Q: What does HSE06 give for ordered Cs$_{0.5}$K$_{0.5}$Ge [P23, no. 195]?
A: The calculated band-gap energy is 1.34 eV.